DFT results

* MgBe5S2Te4 (space group P3m1), -1.5% uniaxial strain along [0001]: PBEsol energy relative to the unstrained cell 1.893 meV/atom, uniaxial stress, positive in tension -1.942 GPa
* LaNi2Ga (space group R-3m): HSE06 (remark: without LO-TO splitting) highest zone-center phonon frequency 232 cm⁻¹
* trigonal Mg3Cd3Se2Te4 (space group P3m1, no. 156), +0.5% biaxial strain parallel to (0001): GW (G0W0@r²SCAN) calculated smallest direct gap 2.067 eV
* tetragonal CuZn2GaTe4 (space group I-42m, no. 121), +0.8% biaxial strain parallel to (100): HSE06 lattice constant c 12.25 Å, density 5.631 g/cm³, mean distance to the nearest neighbour 2.629 Å, shortest distance from Ga to its first shell of neighbours 2.648 Å, longest distance from Ga to its first shell of neighbours 2.648 Å, strain normal to the (100) plane -0.862 %